Relaxed structures from a DFT study of interstitial F at the perfect screw dislocation in GaAs (F-43m)

They can include metastable forms and reference structures, such as a clean host or a free molecule. Learned potentials proposed many of the starting structures, and made any amorphous part.

The defect in the dipole's cell (As288FGa288, charge +1), relaxed in r2SCAN:
577
Lattice="21.2493 -19.6576 2.0034 20.655 19.6576 -2.0062 0 0 16.0337" pbc="T T T"
Ga 30.106 10.236 -0.975
As 27.775 9.468 -0.753
Ga 13.838 6.886 -0.675
As 13.843 9.341 -0.744
As 25.461 6.19 -0.563
Ga 16.155 10.178 -0.595
Ga 23.121 10.264 -0.567
As 16.153 12.634 -0.559
Ga 25.429 13.56 -0.593
As 18.509 6.125 -0.504
Ga 20.817 6.968 -0.487
As 20.809 9.423 -0.528
As 23.114 12.72 -0.506
Ga 18.462 13.476 -0.472
Ga 18.537 3.673 -0.36
As 18.439 15.93 -0.325
Ga 20.74 16.785 -0.296
Ga 40.732 0.403 0.027
As 20.664 19.234 -0.031
Ga 5.791 0.482 0.112
As 25.698 -3.658 0.392
Ga 14.122 -2.955 0.381
As 5.689 2.922 0.385
Ga 35.991 3.613 0.421
Ga 28.018 -2.838 0.481
As 33.672 2.742 0.583
Ga 8.005 3.694 0.621
As 11.853 -3.883 0.692
As 8.01 6.16 0.735
As 30.402 -6.949 0.844
Ga 11.812 -6.297 0.771
Ga 31.289 6.956 0.899
As 10.335 9.398 0.986
As 31.29 9.412 0.978
As 9.46 -6.968 1.118
Ga 10.33 6.935 1.065
Ga 32.706 -6.14 1.199
As 28.945 6.24 1.216
Ga 12.665 10.172 1.209
As 32.684 -3.643 1.292
As 12.727 2.783 1.331
Ga 28.916 3.814 1.299
Ga 26.612 10.284 1.292
As 15.017 6.09 1.375
As 17.323 9.379 1.426
As 24.294 9.458 1.421
As 26.615 12.744 1.363
Ga 14.98 13.45 1.429
Ga 7.042 -2.768 1.526
Ga 15.029 3.632 1.521
As 21.986 6.159 1.526
Ga 17.33 6.923 1.476
Ga 24.295 7.004 1.45
Ga 19.635 10.219 1.476
As 19.625 12.673 1.526
Ga 21.934 13.516 1.522
As 4.74 -3.639 1.584
Ga 35.025 -2.922 1.584
F 30.495 0.255 1.601
As 26.637 2.925 1.579
As 10.713 -0.569 1.659
As 19.708 2.852 1.681
Ga 22.006 3.706 1.665
As 21.9 15.968 1.68
As 34.866 -0.476 1.906
Ga 12.946 0.368 1.918
Ga 26.612 0.479 1.893
As 17.501 -0.453 2.024
As 24.355 -0.394 1.983
Ga 2.286 0.439 2.003
Ga 19.791 0.405 1.971
Ga 37.207 0.376 2.006
As 6.959 -0.334 2.095
As 20.01 -16.805 2.29
Ga 22.314 -15.952 2.306
As 22.198 -3.69 2.291
Ga 17.569 -2.904 2.275
Ga 24.498 -2.838 2.331
As 22.286 -13.499 2.444
As 19.923 -6.987 2.443
Ga 22.233 -6.145 2.448
As 15.269 -3.752 2.403
As 37.169 2.817 2.381
Ga 4.536 3.729 2.407
Ga 17.63 -12.741 2.488
Ga 24.598 -12.664 2.518
As 17.621 -10.284 2.541
As 24.593 -10.205 2.549
Ga 19.935 -9.443 2.492
Ga 15.28 -6.205 2.538
As 15.311 -13.582 2.584
As 26.909 -6.907 2.612
As 29.26 -3.63 2.63
Ga 10.612 -2.914 2.612
Ga 26.907 -9.366 2.683
As 9.176 3.012 2.723
Ga 32.504 3.643 2.732
Ga 12.967 -9.476 2.756
As 12.969 -7.028 2.771
Ga 29.241 -6.11 2.794
As 32.478 6.105 2.83
Ga 30.111 10.25 3.036
Ga 9.077 0.607 3.067
As 11.523 6.106 3.137
As 33.918 -7.03 3.195
Ga 8.289 -6.099 3.187
Ga 11.525 3.638 3.231
As 30.132 3.064 3.269
Ga 13.84 6.915 3.335
Ga 27.775 7.014 3.273
As 13.831 9.377 3.265
As 27.782 9.467 3.266
As 8.315 -3.629 3.361
Ga 31.553 -2.928 3.378
As 25.462 6.194 3.45
Ga 16.151 10.189 3.411
Ga 23.118 10.256 3.442
As 16.144 12.647 3.446
Ga 25.425 13.551 3.407
Ga 29.935 0.689 3.454
As 18.501 6.114 3.504
Ga 20.811 6.96 3.52
As 20.805 9.415 3.479
As 23.112 12.711 3.499
Ga 18.456 13.485 3.537
As 36.218 -3.751 3.566
Ga 3.546 -2.833 3.647
As 16.216 2.81 3.585
Ga 18.525 3.659 3.649
Ga 25.47 3.745 3.583
Ga 38.522 -2.903 3.695
As 23.176 2.891 3.69
As 18.427 15.94 3.684
Ga 20.729 16.792 3.716
As 38.454 -0.452 3.943
As 27.81 -0.377 3.923
As 3.389 -0.394 3.989
As 20.958 -0.423 3.996
Ga 16.262 0.371 3.967
Ga 23.232 0.443 3.966
Ga 40.75 0.404 3.998
As 20.64 19.241 3.99
As 13.936 -0.483 4.069
Ga 5.656 0.438 4.075
Ga 33.91 0.391 4.071
As 23.482 -16.771 4.286
Ga 18.83 -15.997 4.324
As 18.736 -3.727 4.294
Ga 21.034 -2.872 4.266
Ga 18.761 -6.18 4.441
As 25.68 -3.649 4.404
Ga 14.078 -2.927 4.388
As 5.711 2.906 4.394
As 18.802 -13.542 4.471
As 25.762 -13.475 4.529
Ga 21.115 -12.698 4.456
As 21.104 -10.242 4.498
Ga 23.419 -9.404 4.536
As 16.453 -7.021 4.527
As 23.407 -6.946 4.479
Ga 27.991 -2.826 4.493
As 31.706 -0.601 4.469
Ga 35.998 3.641 4.45
Ga 14.151 -12.76 4.636
Ga 16.459 -9.475 4.562
Ga 25.72 -6.111 4.572
As 33.688 2.796 4.642
Ga 28.076 -12.659 4.701
As 14.146 -10.31 4.709
As 28.076 -10.205 4.709
As 11.744 -3.663 4.678
Ga 7.999 3.83 4.681
Ga 11.759 -6.147 4.771
As 7.988 6.252 4.759
Ga 30.402 -9.432 4.94
As 30.412 -6.975 4.859
Ga 31.285 6.944 4.905
As 10.339 9.407 4.997
As 31.288 9.403 4.981
As 9.451 -6.946 5.134
Ga 10.334 6.949 5.072
Ga 32.766 -6.31 5.2
As 28.956 6.187 5.245
As 32.811 -3.892 5.287
Ga 12.667 10.174 5.253
Ga 26.6 10.291 5.297
As 12.72 2.733 5.369
Ga 28.933 3.738 5.379
As 15.011 6.072 5.378
As 17.321 9.376 5.429
As 24.289 9.453 5.431
As 26.599 12.742 5.373
Ga 7.061 -2.81 5.5
Ga 15.026 3.608 5.536
As 21.981 6.159 5.534
Ga 17.324 6.917 5.483
Ga 24.289 6.999 5.463
Ga 19.635 10.218 5.482
As 19.628 12.675 5.529
Ga 14.984 13.442 5.452
Ga 21.94 13.521 5.527
As 4.746 -3.655 5.584
Ga 35.082 -2.955 5.592
As 26.63 2.926 5.597
Ga 9.041 0.554 5.671
As 19.705 2.852 5.686
Ga 22.004 3.707 5.673
As 21.912 15.976 5.68
As 35.152 -0.503 5.935
Ga 19.777 0.403 5.946
Ga 26.684 0.488 5.908
As 17.497 -0.461 5.97
As 6.833 -0.39 6.025
As 24.402 -0.385 6
Ga 2.281 0.439 6.047
Ga 37.395 0.382 6.018
Ga 12.849 0.327 6.132
As 20.009 -16.807 6.292
Ga 22.312 -15.96 6.308
As 22.202 -3.685 6.308
Ga 17.559 -2.908 6.269
As 22.287 -13.505 6.45
As 15.261 -3.761 6.383
Ga 24.501 -2.829 6.354
As 37.201 2.815 6.384
Ga 4.533 3.728 6.388
Ga 17.635 -12.73 6.501
Ga 24.599 -12.666 6.527
Ga 19.938 -9.438 6.504
As 19.925 -6.982 6.457
Ga 15.277 -6.214 6.533
Ga 22.236 -6.141 6.461
As 15.319 -13.563 6.608
As 17.624 -10.275 6.555
As 24.588 -10.212 6.556
As 26.897 -6.936 6.614
As 29.228 -3.672 6.616
Ga 12.962 -9.48 6.73
Ga 26.906 -9.395 6.686
As 12.959 -7.027 6.718
As 9.171 2.866 6.654
Ga 29.219 -6.133 6.792
Ga 10.61 -3.016 6.825
Ga 32.434 3.65 6.784
As 32.462 6.11 6.848
As 31.677 -0.627 6.991
Ga 30.105 10.237 7.043
As 10.696 -0.592 7.083
As 11.508 6.098 7.141
Ga 8.267 -6.106 7.207
Ga 31.573 -3.058 7.19
Ga 11.48 3.636 7.205
As 33.918 -7.031 7.269
As 30.125 2.869 7.328
Ga 13.839 6.884 7.341
Ga 27.762 7.034 7.258
As 13.844 9.338 7.272
As 27.772 9.475 7.263
As 8.271 -3.651 7.401
Ga 16.156 10.176 7.421
Ga 23.12 10.266 7.45
Ga 25.428 13.562 7.422
As 18.507 6.125 7.513
As 25.459 6.188 7.457
Ga 20.815 6.969 7.53
As 20.807 9.423 7.488
As 16.155 12.632 7.457
As 23.112 12.721 7.51
Ga 18.464 13.475 7.545
As 36.222 -3.762 7.604
Ga 3.561 -2.824 7.648
As 16.239 2.816 7.601
Ga 25.469 3.736 7.61
Ga 38.521 -2.908 7.719
As 23.168 2.891 7.698
Ga 18.535 3.673 7.657
As 18.442 15.929 7.692
Ga 20.742 16.785 7.721
Ga 33.839 0.332 7.87
As 38.466 -0.46 8.014
As 3.487 -0.381 8.002
As 20.92 -0.42 7.996
As 27.78 -0.395 7.971
Ga 16.425 0.381 7.969
Ga 23.208 0.442 7.955
Ga 40.745 0.404 8.038
As 20.667 19.234 7.986
As 14.186 -0.506 8.055
Ga 5.791 0.482 8.128
As 23.476 -16.768 8.297
Ga 18.846 -15.985 8.334
As 18.718 -3.721 8.3
Ga 21.017 -2.868 8.271
Ga 29.982 0.56 8.324
Ga 18.75 -6.176 8.449
As 25.693 -3.662 8.412
Ga 14.122 -2.955 8.398
As 5.689 2.921 8.401
Ga 35.989 3.615 8.443
As 18.812 -13.535 8.478
As 25.765 -13.474 8.54
Ga 21.122 -12.696 8.462
As 21.108 -10.242 8.506
Ga 23.421 -9.405 8.546
As 16.439 -7.014 8.537
As 23.408 -6.95 8.488
Ga 28.003 -2.817 8.501
Ga 16.448 -9.47 8.572
Ga 25.722 -6.117 8.578
As 33.679 2.737 8.613
Ga 8.005 3.692 8.638
Ga 14.135 -12.743 8.65
Ga 28.072 -12.637 8.745
As 14.125 -10.282 8.718
As 28.076 -10.188 8.735
As 11.854 -3.882 8.709
Ga 11.812 -6.297 8.787
As 8.01 6.158 8.752
As 30.406 -6.958 8.864
Ga 31.284 6.963 8.917
Ga 30.409 -9.423 8.953
As 10.336 9.394 9.004
As 31.291 9.418 8.996
As 9.46 -6.967 9.134
Ga 10.33 6.933 9.083
Ga 32.719 -6.176 9.222
As 28.94 6.257 9.23
Ga 12.668 10.16 9.231
As 32.716 -3.695 9.318
As 12.726 2.783 9.348
Ga 28.947 3.835 9.305
Ga 26.609 10.292 9.307
As 15.016 6.09 9.393
As 17.323 9.379 9.444
As 24.292 9.46 9.438
As 26.614 12.749 9.379
Ga 14.984 13.442 9.448
Ga 7.04 -2.767 9.544
Ga 15.029 3.632 9.538
As 21.985 6.161 9.542
Ga 17.329 6.923 9.494
Ga 24.293 7.007 9.466
Ga 19.635 10.219 9.494
As 19.624 12.674 9.545
Ga 21.934 13.517 9.54
As 4.739 -3.638 9.601
Ga 35.045 -2.935 9.601
As 26.66 2.908 9.595
As 10.712 -0.568 9.675
As 19.704 2.853 9.698
Ga 22.003 3.707 9.683
As 21.899 15.969 9.699
As 34.927 -0.487 9.914
Ga 12.946 0.368 9.934
Ga 26.603 0.441 9.919
As 17.495 -0.453 10.042
As 24.337 -0.396 10.002
Ga 2.289 0.439 10.02
Ga 19.783 0.406 9.989
Ga 37.246 0.377 10.017
As 6.958 -0.333 10.112
As 20.014 -16.805 10.305
Ga 22.316 -15.951 10.323
As 22.192 -3.693 10.307
Ga 17.568 -2.904 10.293
Ga 24.489 -2.837 10.346
As 15.268 -3.752 10.42
As 37.18 2.817 10.395
Ga 4.537 3.73 10.424
As 22.287 -13.498 10.46
Ga 17.631 -12.741 10.505
Ga 24.598 -12.663 10.535
Ga 19.934 -9.444 10.509
As 19.921 -6.988 10.46
Ga 22.23 -6.146 10.465
As 15.313 -13.581 10.603
As 17.621 -10.284 10.558
As 24.593 -10.205 10.565
As 26.909 -6.909 10.627
Ga 15.28 -6.204 10.555
As 29.267 -3.634 10.633
Ga 10.613 -2.913 10.628
Ga 26.906 -9.367 10.699
As 9.176 3.011 10.74
Ga 32.48 3.649 10.745
Ga 12.967 -9.473 10.773
As 12.969 -7.026 10.788
Ga 29.238 -6.107 10.806
As 32.48 6.111 10.844
Ga 30.02 0.616 10.913
Ga 9.077 0.606 11.086
Ga 30.11 10.255 11.051
As 33.925 -7.047 11.221
Ga 8.288 -6.096 11.203
Ga 11.524 3.637 11.248
As 11.523 6.105 11.155
As 30.132 3.018 11.261
Ga 27.77 7.029 11.28
As 13.832 9.375 11.289
As 27.78 9.478 11.281
As 8.315 -3.627 11.377
Ga 31.573 -2.947 11.363
Ga 13.841 6.913 11.356
Ga 16.151 10.188 11.431
Ga 25.425 13.551 11.426
As 18.501 6.114 11.522
As 25.462 6.195 11.462
Ga 20.81 6.961 11.537
As 20.805 9.416 11.496
Ga 23.118 10.257 11.458
As 16.144 12.645 11.468
As 23.112 12.711 11.517
As 36.226 -3.759 11.588
As 16.215 2.81 11.603
Ga 25.476 3.743 11.574
Ga 18.455 13.484 11.556
Ga 38.527 -2.907 11.714
Ga 3.545 -2.833 11.666
As 23.177 2.893 11.703
Ga 18.524 3.659 11.667
As 18.426 15.939 11.707
Ga 20.728 16.792 11.736
As 27.912 -0.333 11.902
As 38.465 -0.455 11.965
As 3.388 -0.394 12.008
As 20.95 -0.423 12.014
Ga 16.261 0.372 11.986
Ga 23.221 0.445 11.977
Ga 33.942 0.374 12.046
Ga 40.758 0.404 12.018
As 20.638 19.24 12.014
As 13.935 -0.483 12.086
Ga 5.655 0.439 12.092
As 31.71 -0.582 12.245
As 23.484 -16.771 12.303
Ga 18.837 -15.995 12.34
As 18.735 -3.726 12.311
Ga 21.033 -2.872 12.282
As 25.689 -3.642 12.41
Ga 14.078 -2.926 12.406
As 5.711 2.907 12.412
As 18.805 -13.54 12.487
As 25.763 -13.475 12.546
Ga 21.118 -12.696 12.473
As 21.106 -10.24 12.515
As 16.453 -7.02 12.544
As 23.41 -6.942 12.494
Ga 18.761 -6.18 12.458
Ga 27.987 -2.772 12.463
Ga 36.004 3.642 12.462
Ga 16.46 -9.473 12.579
Ga 23.421 -9.401 12.553
Ga 25.724 -6.103 12.584
As 33.699 2.787 12.632
Ga 14.151 -12.756 12.652
Ga 28.076 -12.659 12.718
As 14.147 -10.307 12.725
As 28.076 -10.206 12.725
As 11.744 -3.661 12.695
Ga 7.999 3.831 12.698
Ga 11.759 -6.144 12.788
As 7.988 6.253 12.776
As 30.41 -6.975 12.872
Ga 31.285 6.952 12.91
Ga 30.401 -9.431 12.956
As 10.338 9.41 13.014
As 31.289 9.409 12.996
Ga 10.334 6.951 13.089
As 9.451 -6.942 13.151
Ga 32.763 -6.313 13.216
As 28.955 6.197 13.242
As 32.808 -3.896 13.293
Ga 28.932 3.749 13.321
Ga 12.664 10.18 13.273
Ga 26.601 10.291 13.316
As 12.72 2.733 13.386
As 15.012 6.071 13.398
As 17.322 9.375 13.448
As 24.289 9.454 13.447
As 26.6 12.742 13.392
Ga 7.061 -2.81 13.517
As 21.982 6.16 13.55
Ga 17.325 6.916 13.502
Ga 24.29 7 13.474
Ga 19.635 10.218 13.5
As 19.629 12.675 13.548
Ga 14.98 13.445 13.471
Ga 21.941 13.521 13.545
As 4.747 -3.654 13.602
Ga 35.077 -2.963 13.606
As 26.635 2.933 13.595
Ga 15.026 3.607 13.555
Ga 9.041 0.554 13.691
As 19.706 2.852 13.703
Ga 22.004 3.708 13.684
As 21.912 15.976 13.699
As 35.149 -0.508 13.942
Ga 26.695 0.492 13.851
As 17.498 -0.46 13.989
As 6.833 -0.39 14.042
As 24.413 -0.383 13.996
Ga 19.777 0.404 13.965
Ga 37.393 0.379 14.034
Ga 12.85 0.328 14.15
Ga 2.279 0.439 14.068
As 20.012 -16.807 14.309
Ga 22.315 -15.959 14.326
As 22.208 -3.682 14.323
Ga 17.56 -2.907 14.287
As 15.262 -3.76 14.401
Ga 24.509 -2.826 14.358
As 37.203 2.813 14.398
Ga 4.533 3.728 14.406
As 22.289 -13.504 14.467
Ga 17.638 -12.729 14.516
Ga 24.6 -12.665 14.544
Ga 19.94 -9.436 14.52
As 19.928 -6.98 14.473
Ga 15.278 -6.212 14.549
Ga 22.239 -6.139 14.476
As 15.323 -13.562 14.621
As 17.626 -10.274 14.571
As 24.589 -10.21 14.573
As 26.897 -6.933 14.628
As 29.215 -3.665 14.605
Ga 12.963 -9.477 14.745
Ga 26.907 -9.392 14.701
As 12.96 -7.024 14.735
As 9.171 2.867 14.671
Ga 29.217 -6.127 14.804
Ga 10.61 -3.016 14.842
As 31.694 -0.619 14.766
Ga 32.485 3.665 14.756
As 32.466 6.121 14.854
As 10.696 -0.591 15.101
Ga 8.267 -6.106 15.225
Ga 31.545 -3.037 15.165
Ga 11.48 3.637 15.223
As 11.508 6.099 15.157
As 33.911 -7.022 15.29
As 30.13 2.981 15.306
Ga 27.768 7.023 15.27
As 8.272 -3.651 15.418
As 36.211 -3.758 15.625
As 16.24 2.816 15.618
Ga 25.465 3.74 15.602
Ga 38.513 -2.907 15.739
Ga 3.562 -2.825 15.667
As 23.169 2.891 15.71
Ga 29.884 0.614 15.781
Ga 33.812 0.343 15.855
As 38.447 -0.46 16.04
As 3.487 -0.381 16.021
As 20.933 -0.418 16.011
As 27.737 -0.411 15.964
Ga 16.426 0.38 15.988
Ga 23.224 0.442 15.962
As 14.186 -0.505 16.073
As 23.476 -16.768 16.316
As 18.723 -3.719 16.317
Ga 21.023 -2.867 16.286
Ga 18.847 -15.986 16.35
As 18.812 -13.535 16.495
Ga 21.123 -12.695 16.479
As 21.11 -10.24 16.523
As 23.411 -6.947 16.504
Ga 18.753 -6.174 16.465
As 25.765 -13.473 16.557
Ga 16.451 -9.468 16.588
Ga 23.422 -9.403 16.563
As 16.441 -7.012 16.554
Ga 25.725 -6.117 16.594
Ga 14.141 -12.737 16.662
As 14.128 -10.278 16.733
Ga 28.072 -12.635 16.762
As 28.076 -10.184 16.751
Ga 30.409 -9.417 16.969
